## CaPd3Sn2(201) surface [C2/m]
r²SCAN results
E_surf: 1.02 J m-2

## Zr3Cu4Si4(011) surface [Immm]
r²SCAN results
E_surf: 1.75 J m-2